compound, functional, remark, energy change on adsorbing an isolated atom on the surface (negative if bound) [eV]
Pb_1 on Cu(111), r2SCAN+rVV10, this method missed its lab check on metal adatoms, -3.391